Within r2SCAN, Ga8CoZr2 [P4/mmm] is found to have a calculated band gap of 0.00 eV.

Within r2SCAN+U, LaMn2AuTe2O12 [P-1] is found to have a crystallographic density Dx of 6.07 g/cm³ and an energy above the lowest-energy combination of other phases of 29 meV/atom.

Within r2SCAN, Ni2MgH3 [I4/mmm] is found to have a crystallographic density Dx of 5.18 g/cm³, an energy above the lowest-energy combination of other phases of 11 meV/atom, an E_coh per atom of 3.19 eV/atom and an electronic density of states at the Fermi level N(EF) of 0.18 per eV per atom.

Within r2SCAN, a (100)-oriented surface of Ir4BaSb12 [Im-3] is found to have a specific surface energy of 0.57 J m-2.